Simulation summary

The reaction In-O-H* + Ti(OMe)4 → In-O-Ti(OMe)3* + MeOH (next cycle's ligand exchange; following O-H* + InMe3 → O-InMe2* + CH4 and then O-InMe2* + H2O → O-InMe(OH)* + CH4 and then O-InMe(OH)* + H2O → O-In(OH)2* + CH4; the grafted In is bonded to one O and one OH of the surface) on low-cristobalite SiO$_{2}$(101) carrying 4.9 single (Q³) SiOH groups per 100 Å² (simulation cell of area 1.63 nm²) was studied in RPBE//r²SCAN+rVV10 (remark: not checked against measurements; the starting surface has a lower form), where its reactant adsorption energy (negative if bound) equals -0.37 eV, its net energy change from isolated reactants to isolated products equals 0.22 eV, its net energy change from isolated reactants to isolated products at the most favorable site examined equals -0.37 eV, its energy of reaction with all products still adsorbed, relative to the isolated reactants equals 0.03 eV and its volatile by-product desorption energy equals 0.19 eV.